| compound | symmetry | case | method | remark | lattice thermal conductivity at 300 K with defect scattering from the mass difference only [W/(m·K)] |
|---|---|---|---|---|---|
| 4H-SiC | P63mc | Pt on C's site, 4H polytype, quasi-cubic (k) C site, charge +2, no free-carrier scattering, 1e20 defects/cm³, averaged over directions | HSE06 (partly with r²SCAN force constants) + T-matrix and Boltzmann transport | the same calculation in r2SCAN missed its lab check on dopants that give free carriers; from a small supercell, whose images affect the defect strongly | 135 |